DFT results

rhombohedral AgIn3Sn2S8 (R3m) was studied in r2SCAN meta-GGA, where its density of states at the Fermi energy equals 0.050 per eV per atom.
Within r2SCAN+rVV10, Ba7In2SbN2 (Cmmm) is found to have a density of states at the Fermi energy of 0.31 per eV per atom.
orthorhombic Ho2OsB6 (Pbam) was studied in r2SCAN meta-GGA, where its density of states at the Fermi energy equals 0.068 per eV per atom.
tetragonal Sc3Ru2Sn (P4/mmm) was studied in r2SCAN meta-GGA, where its density of states at the Fermi energy equals 0.35 per eV per atom.